Computed values

## zirconium silicate [I41/amd], P_Si–Al_Si center, ground-state structure at each charge state q
HSEsol results
remark: the pair may not be bound; not checked against measurements
lowest principal value of the elastic dipole tensor for q = -2, EF = E_VBM (positive = expansive): 11.1 eV
middle eigenvalue of the elastic dipole tensor, charge state -2, EF at the valence band maximum (positive for lattice expansion): 12.9 eV
largest principal value of the elastic dipole tensor in charge state -2 with the Fermi level at the VBM (positive for lattice expansion): 27.4 eV

## Ru(0001), with a quarter layer of O in hcp hollows (2×2), recoil ejection of O from the surface, 50° off-normal (outward) kick at a random open azimuth on the outermost O atom, 3-fold O-Ru bonded to the surface, 1.01 nm² surface cell at 0 K
r2SCAN molecular dynamics results
remark: not checked against measurements
residual outward Ek of escaped O (est., E_recoil = 13.49 eV): 0.28 eV

## interstitial O near the interface of Al2O3 on Al0.25Ga0.75N(0001), 5.9 Å into the Al0.25Ga0.75N from interface 1, the Ga face, (0001), of Al0.25Ga0.75N against Al2O3, bonded to 1 Al + 3 Ga at charge +2, bonded to 1 Al + 2 Ga at charge -2
r2SCAN results
remark: one site in one model; its depth differs with its charge; the same calculation in HSE06 missed its lab check
defect transition level (0/-2) above EV of Al0.25Ga0.75N: 2.35 eV

## gas-phase dissociative ionization e⁻ + LaCl3(py) → LaCl3⁺ + pyridine + 2 e⁻, py: pyridine
PBE0-D3(BJ)//ωB97X-D3(BJ) results
remark: not checked against measurements
thermodynamic threshold (T = 0 K): 11.32 eV

## bare CoSi2(111), ending in a Si-Co-Si trilayer, ordered monolayer of the amine C18H39N (R-NH2 → RNH2*, R = octadecyl), 5.47 molecules per nm², 2 per cell
rev-vdW-DF2 results
remark: this kind of calculation missed its lab check; such changes were mostly too negative; not every molecule is bonded to the surface
work function difference (coated minus uncoated): -2.94 eV

## exchange reaction GeH3Cl(g) + AlH3(g) → GeH4(g) + AlH2Cl(g)
transition-state theory with Eckart tunneling on CCSD(T)//ωB97X-D3(BJ) results
remark: not checked against measurements; overstated, as the saddle lies below the reactants; its basis overbinds saddles with such heavy atoms, so the barrier is probably too low
log10(k∞/cm³ molecule⁻¹ s⁻¹) at 100 °C: -13.3
log10(k∞/cm³ molecule⁻¹ s⁻¹) at 200 °C: -13.2
log10(k∞/cm³ molecule⁻¹ s⁻¹) at 300 °C: -13.1
log10(k∞/cm³ molecule⁻¹ s⁻¹) at 400 °C: -13.0

## free-standing (011) slab of polar orthorhombic (Pca21) ZrO2 with 8 cation layers, polar along c, peroxide formed by adding 3 O to each face of the 38 Å² cell
one-shot HSE06 on r2SCAN+rVV10 orbitals and geometries results
remark: not checked against measurements; includes the effect of the field from its faces' net charge; the bare film is only metastable
ΔE per O added as peroxide (from bare film + O2, ΔE < 0 favourable): 0.574 eV

## monoclinic gallium oxide, H_i–C_O center, on O bonded to 3 Ga at 1.91 Å on average, magnetization 0 μB per cell at charge +1 and 1 μB per cell at charge 0, not the lowest-energy form at charge +1
r2SCAN results
remark: one charge is never the lowest (negative U); this method missed its lab check
charge-state transition level (0/+1) referenced to the VBM: 1.61 eV
charge-state transition level (0/+1) under the CBM: 1.41 eV

## hexagonal gallium nitride, Ga_i–Ca_Ga center, ground-state structure at each charge state q
r2SCAN results
remark: not checked against measurements
V_rel (q = +2, EF = VBM): 21.9 Å^3
defect relaxation volume in charge state +2 at EF = E_CBM: 33.3 Å^3
rate of change of the formation energy with equibiaxial tensile strain in (001), charge +2, Fermi level at the top of the valence band: -426 meV/%
minimum ∂E_form/∂ε over orientations, uniaxial tension along [100] with lateral relaxation, charge state +2, Fermi level at Ev: -146 meV/%
strain coefficient of the formation energy (tension positive) for uniaxial loading along [100] with free lateral relaxation, most positive over orientations, charge +2, Fermi level at EV: -140 meV/%

## rhombohedral perovskite lanthanum aluminate, Ni_Al, μ_tot(q = 0) = 1 μB, μ_tot(q = -1) = 2 μB
HSE06 results
charge-state transition level (−1/0) referenced to the VBM: 1.53 eV
charge-state transition level (−1/0) under the CBM: 3.93 eV

## amorphous oxide of Ga and Zn in the atomic ratio 1:1, O atom (bonded to 2 Ga and 2 Zn; 3.71 Å from the defect) at an O vacancy holding two H (charge +2; as one H on metal and a hydroxyl; the missing O was bonded to 2 Ga and 1 Zn; nearest metals Zn at 1.7 Å, Ga at 1.8 Å, Ga at 3.0 Å, Ga at 3.1 Å and Ga at 3.6 Å)
r2SCAN results
remark: such values missed their lab check; a learned potential made the glass; includes a lasting rearrangement of the glass
¹⁷O quadrupole coupling constant (C_Q): 2.84 MHz
quadrupole asymmetry parameter η: 0.18

## distorted, bare (100) slab of cubic TaN, surface Ta atom (bonded to 5 N, and to Si of the adsorbate; 0.5 Å below the adsorbate-free surface's top heavy atom) beside intact adsorbed SiF4, at a coverage of 0.65/nm²
RPBE ΔSCF on r2SCAN+rVV10 geometries results
remark: its lab check passed, but had no case like this; the thin slab distorts; the surface is metastable, as it has a lower form; partly dissociated, with a bond stretched by over 18%; the slab is probably too thin, so it may be 0.4 eV off
XPS chemical shift of Ta 4f7/2 from the substrate component: -0.32 eV

## parallel bilayer MoSi2N4, AbBcBbA BcCaCcB → AbBcBbA CaAbAaC sliding, strain: +2% biaxial, stacking order: bottom → top, anions: uppercase
HSE06-D3(BJ) on r2SCAN+rVV10 geometries results
remark: not checked against measurements
change in the potential step ΔV = V(vacuum above) − V(vacuum below): -313.8 mV
2D ferroelectric polarization (half the magnitude of the out-of-plane dipole change per area on switching): 1.389 pC/m

## Se-site-doped 2H-WSe2 (P63/mmc) with an atomic ratio C/(Se + C) of 2.08% (6.7×10²⁰ cm⁻³), layered bulk, periodic dopants (q = 0), undoped r2SCAN+rVV10 cell, w/o SOC
r2SCAN on r2SCAN+rVV10 geometries results
remark: not checked against measurements
undoped-host energy of the conduction valley 0.25 of the way from K toward H, measured from the CBM: 0.255 eV
Δ(E_valley − E_CBM) on doping for the conduction valley at fraction 0.25 from K toward H: -0.101 eV
undoped-host depth of the valence-band extremum at K below the valence-band edge: 0.224 eV

## the aqueous oxidation of the Si-Ge bond of SiH2(GeH3)-GeH3 (a cluster model of SiGe) by H2O2, 4 further explicit waters, etchant at 1 mol/L, one-step oxidation
r2SCAN-D4/SMD//B3LYP-D4 results
remark: this method missed its lab check
reactant-complex free energy at 25 °C, referenced to the free reactants: 25.1 kJ mol⁻¹
transition-state Gibbs free energy relative to separated reactants, Si-O and Ge-O formation, Si-Ge and O-O cleavage and 4 H transfers at 25 °C: 82.4 kJ mol⁻¹
Gibbs free energy of the product complex relative to the separated reactants at 25 °C: -391.2 kJ mol⁻¹

## polar orthorhombic (Pca21) Hf0.5Zr0.5O2 with Ba on 6.25% of the cation sites and compensating vacancies on 3.12% of the O sites, clamped to the polar phase's (111) plane at 0% biaxial strain, in its own lowest orientation, one quasi-random Hf15Zr15Ba2O62 cell
r2SCAN+rVV10 results
remark: not checked against measurements
shortest axis of the pseudocubic unit cell: 5.034 Å
middle pseudocubic lattice parameter: 5.118 Å
longest pseudocubic lattice constant: 5.297 Å